Relaxed structures from a DFT study of BH2 adsorbed on Rh(211) precovered with 1.7 hfac per nm²

They can include metastable forms and reference structures, such as a clean host or a free molecule. Learned potentials proposed many of the starting structures, and made any amorphous part.

A slab (BC15F18H5O6Rh120), relaxed in rev-vdW-DF2 with the first 60 atoms held:
165
Lattice="13.4753 0 0 -2.6951 13.2031 0 0 0 27.5" pbc="T T F"
Rh 6.738 0 6
Rh -0.27 1.32 6
Rh 6.199 2.641 6
Rh -0.808 3.961 6
Rh 5.66 5.281 6
Rh -1.347 6.601 6
Rh 5.121 7.922 6
Rh -1.887 9.242 6
Rh 4.582 10.562 6
Rh -2.426 11.883 6
Rh 2.156 0.44 6.778
Rh 8.624 1.76 6.778
Rh 1.617 3.081 6.778
Rh 8.085 4.401 6.778
Rh 1.078 5.721 6.778
Rh 7.546 7.042 6.778
Rh 0.539 8.362 6.778
Rh 7.007 9.682 6.778
Rh 0 11.002 6.778
Rh 6.468 12.323 6.778
Rh 11.05 0.88 7.556
Rh 4.043 2.2 7.556
Rh 10.511 3.521 7.556
Rh 3.504 4.841 7.556
Rh 9.972 6.161 7.556
Rh 2.965 7.482 7.556
Rh 9.433 8.802 7.556
Rh 2.426 10.122 7.556
Rh 8.894 11.443 7.556
Rh 1.887 12.763 7.556
Rh 0 0 8.334
Rh 6.468 1.32 8.334
Rh -0.539 2.641 8.334
Rh 5.929 3.961 8.334
Rh -1.078 5.281 8.334
Rh 5.39 6.601 8.334
Rh -1.617 7.922 8.334
Rh 4.851 9.242 8.334
Rh -2.156 10.562 8.334
Rh 4.312 11.883 8.334
Rh 8.894 0.44 9.112
Rh 1.887 1.76 9.112
Rh 8.355 3.081 9.112
Rh 1.347 4.401 9.112
Rh 7.816 5.721 9.112
Rh 0.808 7.042 9.112
Rh 7.277 8.362 9.112
Rh 0.27 9.682 9.112
Rh 6.738 11.002 9.112
Rh -0.269 12.323 9.112
Rh 4.312 0.88 9.89
Rh 10.78 2.2 9.89
Rh 3.773 3.521 9.89
Rh 10.241 4.841 9.89
Rh 3.234 6.161 9.89
Rh 9.702 7.482 9.89
Rh 2.695 8.802 9.89
Rh 9.163 10.122 9.89
Rh 2.156 11.443 9.89
Rh 8.624 12.763 9.89
Rh 13.187 1.318 10.648
Rh 12.65 3.959 10.645
Rh 5.635 5.275 10.646
Rh 12.112 6.588 10.63
Rh 5.1 7.924 10.647
Rh 11.563 9.237 10.634
Rh 11.026 11.904 10.606
Rh 6.18 2.631 10.652
Rh 4.562 10.563 10.658
Rh 4.016 13.195 10.662
Rh 2.135 0.439 11.427
Rh 8.601 1.752 11.394
Rh 1.593 3.073 11.413
Rh 8.058 4.395 11.403
Rh 1.064 5.719 11.389
Rh 7.519 7.031 11.405
Rh 0.504 8.363 11.415
Rh 6.991 9.676 11.395
Rh -0.035 10.996 11.413
Rh 6.443 12.317 11.406
Rh 11.053 0.9 12.211
Rh 4.044 2.186 12.194
Rh 10.513 3.525 12.18
Rh 3.516 4.848 12.22
Rh 9.981 6.154 12.21
Rh 2.966 7.489 12.181
Rh 9.423 8.759 12.215
Rh 2.39 10.117 12.242
Rh 8.904 11.438 12.18
Rh 1.898 12.741 12.252
Rh 0.007 0.006 13.007
Rh 6.482 1.309 13.033
Rh -0.542 2.651 13
Rh 5.942 3.958 13.015
Rh -1.061 5.284 13.006
Rh 5.389 6.61 13.002
Rh 11.861 7.89 13.038
Rh 4.869 9.255 13.012
Rh 11.306 10.597 12.969
Rh 4.322 11.881 13.031
Rh 8.913 0.439 13.706
Rh 1.859 1.782 13.743
Rh 8.326 3.057 13.683
Rh 1.365 4.423 13.687
Rh 7.781 5.736 13.692
Rh 0.795 7.01 13.688
Rh 7.27 8.368 13.709
Rh 6.762 10.985 13.7
Rh -0.283 12.313 13.694
Rh 0.161 9.666 13.852
Rh 3.787 3.526 14.445
Rh 8.596 12.736 14.425
Rh 4.257 0.872 14.517
Rh 10.755 2.188 14.483
Rh 10.187 4.797 14.46
Rh 3.206 6.174 14.469
Rh 9.699 7.465 14.503
Rh 2.659 8.776 14.471
Rh 9.209 10.133 14.475
Rh 2.119 11.417 14.489
B 11.451 9.291 14.583
H -0.892 9.419 15.3
H 10.553 9.502 15.539
O 1.349 1.624 15.803
O 11.195 2.9 16.311
C 10.956 4.207 16.338
O 3.731 6.845 16.282
C 3.536 8.157 16.311
C 4.382 1.888 16.449
O 3.981 3.145 16.393
F 5.909 8.429 16.395
C 3.479 0.742 16.545
C 2.044 0.865 16.519
F -0.162 4.527 16.517
C 9.554 4.638 16.513
O 9.363 7.056 16.533
C 2.162 8.654 16.525
F 6.668 2.568 16.577
F 4.708 10.243 16.624
O 2.004 11.066 16.564
F 12.08 6.32 16.697
H 8.903 3.792 16.761
H 1.485 7.846 16.834
C 9.044 5.911 16.944
C 4.745 8.915 16.88
F 6.24 0.472 17.041
C 12.125 4.991 16.956
C 5.755 1.732 17.126
C 1.82 9.944 17.086
F -1.233 11.836 17.087
H 1.171 13.083 17.094
F 6.723 5.588 17.264
F 13.406 0.162 17.394
C -1.449 13.131 17.459
C 7.864 5.867 17.946
F 4.776 8.764 18.227
F 12.102 4.844 18.304
F -0.141 9.389 18.298
F 5.66 2.044 18.44
C 1.1 9.918 18.454
F 7.709 7.038 18.575
F 1.648 0.064 18.739
F 8.038 4.899 18.873
F 0.982 11.143 18.981
F 1.773 9.137 19.326

A slab (BC15F18H5O6Rh120), relaxed in rev-vdW-DF2 with the first 60 atoms held:
165
Lattice="13.4753 0 0 -2.6951 13.2031 0 0 0 27.5" pbc="T T F"
Rh 6.738 0 6
Rh -0.27 1.32 6
Rh 6.199 2.641 6
Rh -0.808 3.961 6
Rh 5.66 5.281 6
Rh -1.347 6.601 6
Rh 5.121 7.922 6
Rh -1.887 9.242 6
Rh 4.582 10.562 6
Rh -2.426 11.883 6
Rh 2.156 0.44 6.778
Rh 8.624 1.76 6.778
Rh 1.617 3.081 6.778
Rh 8.085 4.401 6.778
Rh 1.078 5.721 6.778
Rh 7.546 7.042 6.778
Rh 0.539 8.362 6.778
Rh 7.007 9.682 6.778
Rh 0 11.002 6.778
Rh 6.468 12.323 6.778
Rh 11.05 0.88 7.556
Rh 4.043 2.2 7.556
Rh 10.511 3.521 7.556
Rh 3.504 4.841 7.556
Rh 9.972 6.161 7.556
Rh 2.965 7.482 7.556
Rh 9.433 8.802 7.556
Rh 2.426 10.122 7.556
Rh 8.894 11.443 7.556
Rh 1.887 12.763 7.556
Rh 0 0 8.334
Rh 6.468 1.32 8.334
Rh -0.539 2.641 8.334
Rh 5.929 3.961 8.334
Rh -1.078 5.281 8.334
Rh 5.39 6.601 8.334
Rh -1.617 7.922 8.334
Rh 4.851 9.242 8.334
Rh -2.156 10.562 8.334
Rh 4.312 11.883 8.334
Rh 8.894 0.44 9.112
Rh 1.887 1.76 9.112
Rh 8.355 3.081 9.112
Rh 1.347 4.401 9.112
Rh 7.816 5.721 9.112
Rh 0.808 7.042 9.112
Rh 7.277 8.362 9.112
Rh 0.27 9.682 9.112
Rh 6.738 11.002 9.112
Rh -0.269 12.323 9.112
Rh 4.312 0.88 9.89
Rh 10.78 2.2 9.89
Rh 3.773 3.521 9.89
Rh 10.241 4.841 9.89
Rh 3.234 6.161 9.89
Rh 9.702 7.482 9.89
Rh 2.695 8.802 9.89
Rh 9.163 10.122 9.89
Rh 2.156 11.443 9.89
Rh 8.624 12.763 9.89
Rh 13.187 1.318 10.648
Rh 12.65 3.959 10.645
Rh 5.635 5.275 10.646
Rh 12.112 6.588 10.63
Rh 5.099 7.924 10.647
Rh 11.563 9.237 10.634
Rh 11.026 11.904 10.606
Rh 6.18 2.631 10.652
Rh 4.562 10.563 10.658
Rh 4.016 13.195 10.662
Rh 2.135 0.439 11.427
Rh 8.601 1.752 11.394
Rh 1.593 3.073 11.413
Rh 8.058 4.395 11.403
Rh 1.064 5.719 11.389
Rh 7.519 7.031 11.405
Rh 0.504 8.363 11.415
Rh 6.991 9.676 11.395
Rh -0.035 10.996 11.412
Rh 6.443 12.317 11.406
Rh 11.053 0.9 12.211
Rh 4.044 2.187 12.194
Rh 10.513 3.525 12.18
Rh 3.515 4.848 12.22
Rh 9.981 6.154 12.21
Rh 2.966 7.489 12.181
Rh 9.423 8.759 12.215
Rh 2.39 10.117 12.242
Rh 8.904 11.438 12.18
Rh 1.898 12.741 12.253
Rh 0.007 0.006 13.007
Rh 6.483 1.31 13.032
Rh -0.542 2.651 13.001
Rh 5.942 3.958 13.014
Rh -1.062 5.284 13.006
Rh 5.389 6.61 13.002
Rh 11.861 7.89 13.038
Rh 4.869 9.255 13.012
Rh 11.306 10.597 12.968
Rh 4.321 11.881 13.031
Rh 8.912 0.439 13.706
Rh 1.859 1.781 13.744
Rh 8.326 3.057 13.682
Rh 1.364 4.423 13.687
Rh 7.78 5.736 13.691
Rh 0.795 7.01 13.688
Rh 7.27 8.368 13.709
Rh 6.762 10.985 13.7
Rh -0.283 12.313 13.694
Rh 0.161 9.666 13.852
Rh 3.788 3.526 14.444
Rh 8.596 12.736 14.425
Rh 4.257 0.872 14.517
Rh 10.754 2.188 14.483
Rh 10.186 4.797 14.46
Rh 3.205 6.174 14.468
Rh 9.698 7.465 14.502
Rh 2.659 8.776 14.471
Rh 9.21 10.133 14.475
Rh 2.119 11.417 14.49
B 11.451 9.292 14.583
H -0.892 9.42 15.3
H 10.555 9.507 15.54
O 1.35 1.623 15.803
O 11.184 2.898 16.314
C 10.949 4.206 16.34
O 3.729 6.843 16.283
C 3.534 8.155 16.312
C 4.387 1.889 16.447
O 3.987 3.147 16.393
F 5.907 8.425 16.401
C 3.482 0.745 16.544
C 2.047 0.874 16.526
F -0.167 4.517 16.52
C 9.549 4.643 16.511
O 9.363 7.061 16.532
C 2.16 8.652 16.524
F 6.674 2.568 16.576
F 4.707 10.241 16.625
O 2.001 11.064 16.564
F 12.08 6.315 16.697
H 8.894 3.8 16.759
H 1.483 7.844 16.832
C 9.047 5.917 16.948
C 4.743 8.913 16.883
F 6.244 0.471 17.035
C 12.121 4.986 16.958
C 5.76 1.731 17.123
C 1.816 9.941 17.085
F -1.252 11.858 17.114
H 1.173 13.087 17.096
F 6.734 5.579 17.312
F 13.413 0.207 17.439
C -1.445 13.157 17.485
C 7.884 5.877 17.971
F 4.77 8.764 18.23
F 12.097 4.842 18.306
F -0.154 9.392 18.285
F 5.665 2.041 18.438
C 1.09 9.914 18.449
F 7.73 7.053 18.588
F 1.675 0.089 18.758
F 8.084 4.921 18.905
F 0.975 11.138 18.98
F 1.754 9.127 19.321

A slab (BC15F18H5O6Rh120), relaxed in rev-vdW-DF2 with the first 60 atoms held:
165
Lattice="13.4753 0 0 -2.6951 13.2031 0 0 0 27.5" pbc="T T F"
Rh 6.738 0 6
Rh -0.27 1.32 6
Rh 6.199 2.641 6
Rh -0.808 3.961 6
Rh 5.66 5.281 6
Rh -1.347 6.601 6
Rh 5.121 7.922 6
Rh -1.887 9.242 6
Rh 4.582 10.562 6
Rh -2.426 11.883 6
Rh 2.156 0.44 6.778
Rh 8.624 1.76 6.778
Rh 1.617 3.081 6.778
Rh 8.085 4.401 6.778
Rh 1.078 5.721 6.778
Rh 7.546 7.042 6.778
Rh 0.539 8.362 6.778
Rh 7.007 9.682 6.778
Rh 0 11.002 6.778
Rh 6.468 12.323 6.778
Rh 11.05 0.88 7.556
Rh 4.043 2.2 7.556
Rh 10.511 3.521 7.556
Rh 3.504 4.841 7.556
Rh 9.972 6.161 7.556
Rh 2.965 7.482 7.556
Rh 9.433 8.802 7.556
Rh 2.426 10.122 7.556
Rh 8.894 11.443 7.556
Rh 1.887 12.763 7.556
Rh 0 0 8.334
Rh 6.468 1.32 8.334
Rh -0.539 2.641 8.334
Rh 5.929 3.961 8.334
Rh -1.078 5.281 8.334
Rh 5.39 6.601 8.334
Rh -1.617 7.922 8.334
Rh 4.851 9.242 8.334
Rh -2.156 10.562 8.334
Rh 4.312 11.883 8.334
Rh 8.894 0.44 9.112
Rh 1.887 1.76 9.112
Rh 8.355 3.081 9.112
Rh 1.347 4.401 9.112
Rh 7.816 5.721 9.112
Rh 0.808 7.042 9.112
Rh 7.277 8.362 9.112
Rh 0.27 9.682 9.112
Rh 6.738 11.002 9.112
Rh -0.269 12.323 9.112
Rh 4.312 0.88 9.89
Rh 10.78 2.2 9.89
Rh 3.773 3.521 9.89
Rh 10.241 4.841 9.89
Rh 3.234 6.161 9.89
Rh 9.702 7.482 9.89
Rh 2.695 8.802 9.89
Rh 9.163 10.122 9.89
Rh 2.156 11.443 9.89
Rh 8.624 12.763 9.89
Rh 13.185 1.315 10.647
Rh 12.651 3.958 10.645
Rh 5.641 5.286 10.645
Rh 12.113 6.589 10.628
Rh 11.567 9.242 10.636
Rh 11.032 11.902 10.609
Rh 6.183 2.634 10.651
Rh 5.097 7.931 10.669
Rh 4.571 10.553 10.663
Rh 4.017 13.194 10.655
Rh 2.128 0.435 11.424
Rh 8.604 1.748 11.394
Rh 1.588 3.062 11.417
Rh 8.057 4.398 11.398
Rh 1.06 5.717 11.39
Rh 7.512 7.052 11.439
Rh 0.506 8.362 11.411
Rh 6.979 9.673 11.406
Rh -0.025 10.999 11.406
Rh 6.436 12.314 11.403
Rh 11.052 0.889 12.213
Rh 4.038 2.191 12.193
Rh 10.511 3.523 12.177
Rh 3.509 4.831 12.195
Rh 9.984 6.153 12.204
Rh 2.975 7.484 12.187
Rh 9.433 8.766 12.201
Rh 2.404 10.127 12.196
Rh 8.894 11.438 12.182
Rh 1.893 12.77 12.225
Rh 0.001 0 13
Rh 6.483 1.319 13.03
Rh 12.933 2.646 13.005
Rh 5.93 3.953 13.015
Rh -1.072 5.279 13.001
Rh 5.389 6.603 13.014
Rh -1.604 7.896 13.023
Rh 11.287 10.597 12.979
Rh 4.314 11.896 12.992
Rh 4.859 9.249 13.259
Rh 8.915 0.441 13.703
Rh 8.318 3.058 13.681
Rh 1.34 4.414 13.682
Rh 7.784 5.705 13.687
Rh 0.798 7.013 13.699
Rh 7.32 8.311 13.738
Rh 6.745 11.018 13.742
Rh -0.259 12.307 13.69
Rh 1.858 1.768 13.762
Rh 0.156 9.664 13.838
Rh 3.765 3.549 14.447
Rh 3.184 6.159 14.418
Rh 2.582 8.794 14.445
Rh 8.629 12.766 14.434
Rh 4.279 0.888 14.511
Rh 10.747 2.195 14.477
Rh 10.186 4.784 14.462
Rh 9.773 7.428 14.485
Rh 9.213 10.08 14.521
Rh 2.11 11.414 14.464
B 11.452 9.303 14.59
H -0.874 9.399 15.293
C 5.088 9.384 15.441
O 7.452 9.291 15.644
H 10.591 9.533 15.576
C 6.378 10.172 15.615
H 5.309 8.341 15.711
O 1.36 1.452 15.82
C 3.736 9.748 15.966
O 3.325 11.024 15.991
O 11.162 2.875 16.319
C 10.952 4.19 16.342
C 4.334 1.93 16.448
O 3.816 3.146 16.402
C 2.106 0.696 16.488
C 3.546 0.705 16.544
F 6.558 2.8 16.535
F -0.156 4.429 16.503
C 9.563 4.644 16.543
O 9.478 7.069 16.513
F 12.152 6.269 16.649
F 5.661 12.195 16.713
H 8.893 3.815 16.793
C 6.515 11.163 16.784
F 7.782 11.699 16.834
C 12.152 4.949 16.938
F 6.688 5.944 16.897
C 9.061 5.938 16.892
F 6.3 0.687 17.047
C 5.719 1.902 17.112
F 10.868 12.757 17.097
H 1.313 13.079 17.087
F 3.665 7.695 17.247
C 3.267 8.998 17.238
F 1.912 9.011 17.334
F -0.735 11.64 17.267
C -1.305 12.866 17.398
C 7.764 5.987 17.738
F 6.329 10.536 17.964
F 12.129 4.829 18.288
F 5.61 2.238 18.419
F 7.689 7.119 18.447
F 3.75 9.572 18.357
F 7.664 4.94 18.582
F 1.503 0.035 18.692

A slab (C15F18H3O6Rh120), relaxed in rev-vdW-DF2 with the first 60 atoms held:
162
Lattice="13.4753 0 0 -2.6951 13.2031 0 0 0 27.5" pbc="T T F"
Rh 6.738 0 6
Rh -0.27 1.32 6
Rh 6.199 2.641 6
Rh -0.808 3.961 6
Rh 5.66 5.281 6
Rh -1.347 6.601 6
Rh 5.121 7.922 6
Rh -1.887 9.242 6
Rh 4.582 10.562 6
Rh -2.426 11.883 6
Rh 2.156 0.44 6.778
Rh 8.624 1.76 6.778
Rh 1.617 3.081 6.778
Rh 8.085 4.401 6.778
Rh 1.078 5.721 6.778
Rh 7.546 7.042 6.778
Rh 0.539 8.362 6.778
Rh 7.007 9.682 6.778
Rh 0 11.002 6.778
Rh 6.468 12.323 6.778
Rh 11.05 0.88 7.556
Rh 4.043 2.2 7.556
Rh 10.511 3.521 7.556
Rh 3.504 4.841 7.556
Rh 9.972 6.161 7.556
Rh 2.965 7.482 7.556
Rh 9.433 8.802 7.556
Rh 2.426 10.122 7.556
Rh 8.894 11.443 7.556
Rh 1.887 12.763 7.556
Rh 0 0 8.334
Rh 6.468 1.32 8.334
Rh -0.539 2.641 8.334
Rh 5.929 3.961 8.334
Rh -1.078 5.281 8.334
Rh 5.39 6.601 8.334
Rh -1.617 7.922 8.334
Rh 4.851 9.242 8.334
Rh -2.156 10.562 8.334
Rh 4.312 11.883 8.334
Rh 8.894 0.44 9.112
Rh 1.887 1.76 9.112
Rh 8.355 3.081 9.112
Rh 1.347 4.401 9.112
Rh 7.816 5.721 9.112
Rh 0.808 7.042 9.112
Rh 7.277 8.362 9.112
Rh 0.27 9.682 9.112
Rh 6.738 11.002 9.112
Rh -0.269 12.323 9.112
Rh 4.312 0.88 9.89
Rh 10.78 2.2 9.89
Rh 3.773 3.521 9.89
Rh 10.241 4.841 9.89
Rh 3.234 6.161 9.89
Rh 9.702 7.482 9.89
Rh 2.695 8.802 9.89
Rh 9.163 10.122 9.89
Rh 2.156 11.443 9.89
Rh 8.624 12.763 9.89
Rh 12.65 3.958 10.646
Rh 5.634 5.274 10.646
Rh 5.1 7.922 10.646
Rh 11.031 11.881 10.649
Rh 13.187 1.313 10.653
Rh 6.178 2.632 10.653
Rh 12.11 6.599 10.652
Rh 11.563 9.239 10.653
Rh 4.561 10.563 10.654
Rh 4.014 13.198 10.663
Rh 2.132 0.44 11.424
Rh 8.599 1.756 11.392
Rh 1.591 3.072 11.415
Rh 8.056 4.395 11.401
Rh 1.065 5.715 11.388
Rh 7.516 7.032 11.4
Rh 0.515 8.361 11.395
Rh 6.989 9.677 11.387
Rh -0.027 10.999 11.401
Rh 6.441 12.324 11.398
Rh 11.05 0.906 12.212
Rh 4.04 2.184 12.196
Rh 10.512 3.529 12.178
Rh 3.511 4.843 12.22
Rh 9.977 6.155 12.206
Rh 2.967 7.483 12.178
Rh 9.434 8.77 12.214
Rh 2.429 10.125 12.218
Rh 8.894 11.442 12.183
Rh 1.89 12.747 12.251
Rh 0 0.001 13.022
Rh 6.477 1.314 13.032
Rh 12.932 2.65 13.005
Rh 5.94 3.96 13.015
Rh -1.062 5.281 13.011
Rh 5.385 6.609 13.005
Rh -1.607 7.914 13.028
Rh 4.867 9.254 13.006
Rh 11.303 10.556 13.023
Rh 4.325 11.888 13.033
Rh 8.905 0.45 13.703
Rh 1.859 1.775 13.744
Rh 8.325 3.063 13.683
Rh 1.361 4.428 13.689
Rh 7.776 5.732 13.689
Rh 0.778 7.031 13.679
Rh 7.263 8.367 13.691
Rh 0.224 9.676 13.691
Rh 6.727 11.003 13.688
Rh -0.303 12.283 13.688
Rh 3.782 3.522 14.444
Rh 9.105 10.129 14.418
Rh 8.586 12.732 14.422
Rh 4.248 0.861 14.517
Rh 10.748 2.199 14.489
Rh 10.186 4.815 14.458
Rh 3.194 6.174 14.465
Rh 9.675 7.485 14.464
Rh 2.661 8.776 14.465
Rh 2.112 11.409 14.477
O 1.349 1.622 15.804
O 11.16 2.92 16.32
C 10.959 4.234 16.335
O 3.697 6.836 16.288
C 3.506 8.148 16.313
C 4.38 1.89 16.447
O 3.977 3.147 16.392
F 5.879 8.415 16.397
C 3.48 0.744 16.549
C 2.045 0.864 16.52
F -0.148 4.482 16.501
C 9.574 4.715 16.516
O 9.451 7.141 16.509
C 2.132 8.654 16.514
F 6.662 2.587 16.579
F 12.149 6.316 16.646
F 4.682 10.23 16.642
O 1.985 11.064 16.555
H 8.896 3.897 16.787
H 1.449 7.85 16.816
C 12.155 4.993 16.933
C 4.717 8.9 16.888
F 6.251 0.481 17.016
C 9.12 6.01 16.952
C 5.756 1.736 17.119
C 1.798 9.944 17.079
F -1.232 11.832 17.078
H 1.174 13.086 17.099
F 13.406 0.156 17.389
F 6.831 5.641 17.419
C -1.449 13.124 17.455
C 7.996 6.006 18.016
F 4.749 8.739 18.233
F 12.133 4.875 18.284
F -0.152 9.391 18.309
F 5.662 2.031 18.436
C 1.089 9.92 18.452
F 7.832 7.213 18.568
F 1.645 0.053 18.737
F 8.255 5.113 18.997
F 0.978 11.147 18.979
F 1.772 9.141 19.319
